Calculated properties

Ti2Ta4Nb (P-1), (010) surface, 12.2 Å film by HSE12s -> theoretical energy gap 0.00 eV
Zr2Ge (I4/mmm), (100) surface, 7.8 Å film by r2SCAN+rVV10 -> theoretical energy gap 0.00 eV
tetragonal ordered Hf0.25Zr0.25Ti0.5N (110) surface (#99), 4.4 Å thick by MS-B86bl -> theoretical energy gap 0.00 eV
tetragonal Nb-Mn compound Nb5Mn (110) surface (#123), 9.0 Å thick by HSE06 hybrid DFT -> theoretical energy gap 0.00 eV
tetragonal Sc-Hf-Pd compound ScHfPd6 (#123) by SCAN -> theoretical energy gap 0.00 eV
tetragonal La-Ni-Ga compound La2Ni2Ga (100) surface (#127), 10.8 Å thick by HSE06 hybrid DFT -> theoretical energy gap 0.00 eV
tetragonal Zr-Nb-Ga compound ZrNbGa (100) surface (#139), 5.7 Å thick by HSE12s -> theoretical energy gap 0.00 eV
Ti2ZrMoC4 (R3m), (11-20) surface, 7.8 Å film by HSE06 hybrid DFT -> theoretical energy gap 0.00 eV
La2CoPtGe4 (Amm2), (010) surface, 4.3 Å film by HSE06 hybrid DFT -> theoretical energy gap 0.00 eV
monoclinic V-Mo compound V10Mo (001) surface (#12), 5.6 Å thick by HISS -> theoretical energy gap 0.00 eV
Sc4HfAl2 (R-3m), (10-11) surface, 4.1 Å film by r2SCAN meta-GGA -> theoretical energy gap 0.00 eV
AcAt3, (0001) film, about 12 Å thick, with I for the outermost At by sX-LDA -> theoretical energy gap 2.97 eV